When the Mo0.75W0.25Se2/MoS2 vdW heterojunction is calculated with r²SCAN+rVV10 with HSE06 band edges (remark: this method failed a lab check: barrier for holes), the hole barrier from MoS2 into Mo0.75W0.25Se2 is -0.687 eV.
We ran r²SCAN+rVV10 with HSE06 band edges on the BN/MgPSe3 vdW heterojunction (remark: this method failed a lab check: barrier for holes) and found that its hole barrier from MgPSe3 into BN is 0.116 eV.
When GeH on HfSSe is calculated with r²SCAN+rVV10 with HSE06 band edges (remark: unreliable, as it has next to no gap; this method failed a lab check: barrier for holes), the hole barrier from HfSSe into GeH is -1.09 eV.
When the ZrNBr/TiNBr vdW heterojunction is calculated with r²SCAN+rVV10 with HSE06 band edges (remark: this method failed a lab check: barrier for holes), the hole barrier from TiNBr into ZrNBr is 0.0387 eV.
We ran r²SCAN+rVV10 with HSE06 band edges on the ZrSe2/PbI2 vdW heterojunction (remark: this method failed a lab check: barrier for holes) and found that its hole barrier from PbI2 into ZrSe2 is -0.809 eV.
When the GaSe/MoSTe vdW heterojunction is calculated with r²SCAN+rVV10 with HSE06 band edges (remark: this method failed a lab check: barrier for holes), the hole barrier from MoSTe into GaSe is 1.55 eV.
We ran r²SCAN+rVV10 with HSE06 band edges on the ZrNI/Mo0.25W0.75Se2 vdW heterojunction (remark: this method failed a lab check: barrier for holes) and found that its hole barrier from Mo0.25W0.75Se2 into ZrNI is 0.0570 eV.
When the ZrS2/PdSe2 vdW heterojunction is calculated with r²SCAN+rVV10 with HSE06 band edges (remark: this method failed a lab check: barrier for holes), the hole barrier from PdSe2 into ZrS2 is 0.913 eV.
When the WSe2/HgI2 vdW heterojunction is calculated with r²SCAN+rVV10 with HSE06 band edges (remark: this method failed a lab check: barrier for holes), the hole barrier from HgI2 into WSe2 is -1.19 eV.
We ran r²SCAN+rVV10 with HSE06 band edges on InSe on GeBi2Te4 (remark: this method failed a lab check: barrier for holes) and found that its hole barrier from GeBi2Te4 into InSe is 1.09 eV.
We ran r²SCAN+rVV10 with HSE06 band edges on the PtSeS/PbI2 vdW heterojunction (remark: this method failed a lab check: barrier for holes) and found that its hole barrier from PbI2 into PtSeS is -0.0970 eV.
We ran r²SCAN+rVV10 with HSE06 band edges on Mo0.25W0.75Te2 on ZrSe2 (remark: unreliable, as it has next to no gap; this method failed a lab check: barrier for holes) and found that its hole barrier from ZrSe2 into Mo0.25W0.75Te2 is -1.01 eV.
When the MoS2/BiOBr vdW heterojunction is calculated with r²SCAN+rVV10 with HSE06 band edges (remark: this method failed a lab check: barrier for holes), the hole barrier from BiOBr into MoS2 is -1.84 eV.
We ran r²SCAN+rVV10 with HSE06 band edges on the HfNBr/SnSe2 vdW heterojunction (remark: this method failed a lab check: barrier for holes) and found that its hole barrier from SnSe2 into HfNBr is 0.486 eV.
When the SnS/MoSi2N4 vdW heterojunction is calculated with r²SCAN+rVV10 with HSE06 band edges (remark: this method failed a lab check: barrier for holes), the hole barrier from MoSi2N4 into SnS is -0.985 eV.
We ran r²SCAN+rVV10 with HSE06 band edges on the WSi2N4/GaS vdW heterojunction (remark: this method failed a lab check: barrier for holes) and found that its hole barrier from GaS into WSi2N4 is -1.12 eV.
We ran r²SCAN+rVV10 with HSE06 band edges on the CF/WTe2 vdW heterojunction (remark: this method failed a lab check: barrier for holes) and found that its hole barrier from WTe2 into CF is 4.20 eV.
When CdI2 on HfNBr is calculated with r²SCAN+rVV10 with HSE06 band edges (remark: this method failed a lab check: barrier for holes), the hole barrier from HfNBr into CdI2 is -0.341 eV.
We ran r²SCAN+rVV10 with HSE06 band edges on the SnS/ZrNCl vdW heterojunction (remark: unreliable, as it has next to no gap; this method failed a lab check: barrier for holes) and found that its hole barrier from ZrNCl into SnS is -2.34 eV.
We ran r²SCAN+rVV10 with HSE06 band edges on PtSeTe on ZrSSe (remark: unreliable, as it has next to no gap; this method failed a lab check: barrier for holes) and found that its hole barrier from ZrSSe into PtSeTe is -1.21 eV.
When the InOBr/MoO3 vdW heterojunction is calculated with r²SCAN+rVV10 with HSE06 band edges (remark: this method failed a lab check: barrier for holes), the hole barrier from MoO3 into InOBr is -1.62 eV.
When the CdBr2/GaSe vdW heterojunction is calculated with r²SCAN+rVV10 with HSE06 band edges (remark: this method failed a lab check: barrier for holes), the hole barrier from GaSe into CdBr2 is 1.57 eV.
When the SnSb2Te4/HfNBr vdW heterojunction is calculated with r²SCAN+rVV10 with HSE06 band edges (remark: this method failed a lab check: barrier for holes), the hole barrier from HfNBr into SnSb2Te4 is -2.05 eV.
We ran r²SCAN+rVV10 with HSE06 band edges on the PtTeS/WSeS vdW heterojunction (remark: this method failed a lab check: barrier for holes) and found that its hole barrier from WSeS into PtTeS is 0.526 eV.